Simulation summary

Calculations on tetragonal InCuNb4 (space group I422) with PBEsol yield an average volume per atom of 17.4 A^3/atom.
With PET-MAD-S 1.6 (machine-learned potential), we obtain for In3GaSb4 (space group Pmm2) a bulk modulus B0 of 44 GPa.